Calculated properties

## rhombohedral LaPtPdIn (R3m), (11$\bar{2}$0) slab, 9.2 Å film
GGA-PBEsol results
γ$_{surf}$: 1.18 J m-2

## Sc3Zr (P4/mmm), (110) surface, 9.0 Å film
vdW-DF2 results
remark: doubtful: it includes the strain energy of another functional's geometry
γ$_{surf}$: 1.09 J m-2

## tetragonal CaMg$_5$La$_2$ (I4/mmm), (100) slab, 12.4 Å film
GGA-PBEsol results
γ$_{surf}$: 0.78 J m-2

## Zr3Ta2AlC2 (P3m1), (11-20) surface, 7.9 Å film
HSE results
remark: doubtful: it includes the strain energy of another functional's geometry
γ$_{surf}$: 2.41 J m-2

## monoclinic Zr$_2$Ta$_3$Si$_4$ (P2$_1$/c), (010) slab, 6.8 Å film
r²SCAN results
γ$_{surf}$: 2.67 J m-2

## tetragonal LaPb (I4$_1$/amd), (001) slab, 11.0 Å film
DFT-LDA results
remark: doubtful: it includes the strain energy of another functional's geometry
γ$_{surf}$: 0.67 J m-2

## Y5SiSe5 (C2/m), (010) surface, 8.5 Å film
r²SCAN results
γ$_{surf}$: 0.60 J m-2

## Ti5MnIr6 (P2/m), (001) surface, 13.2 Å film
r²SCAN results
remark: not the ground state
γ$_{surf}$: 2.08 J m-2